Simulation summary

We ran r²SCAN+rVV10 on TiCl4 adsorbed on O-terminated TiN(111) with 1 ML O on the sites of the next N layer and H on 1/3 of the O atoms (slab cell with a surface area of 0.93 nm²) and found that its nearest-neighbor distance from the molecule's Ti to surface O is 1.90 Å, its nearest-neighbor distance from the molecule's Cl to surface H is 1.99 Å, its largest Ti-Cl bond stretch on adsorption is 7 % and its total Bader charge of the adsorbed molecule is -0.17 e.